Simulation summary

SiO2 glass, one HCl molecule, guest at the saddle point in one glass model's migration bottleneck, inside a ring with 7 Si and 7 O members, centred 2.1 Å from the nearest atom before gas insertion, tightest contact H to O 2.06 Å; r2SCAN+rVV10 (remark: a learned potential made the glass); net Bader charge on the molecule 0.02 e; internuclear distance of the molecule's bond 1.289 Å; max. glass-atom displacement 0.75 Å; ΔE_strain of the amorphous host 0.70 eV
amorphous carbon-doped silicon oxide (SiCOH) with a methyl/Si molar ratio of unity (represented by Si22C22O33H66), one H2O molecule, solute at rest in its lowest-energy site in one amorphous cell, centred 2.51 Å from the nearest atom of the solute-free host, minimum solute–host separation r(H–O) = 2.07 Å; r2SCAN+rVV10 (remark: the glass is a bond-switching model); net Bader charge on the molecule -0.02 e; longest molecular bond length 0.971 Å; max. glass-atom displacement 0.36 Å; ΔE_strain of the amorphous host 0.05 eV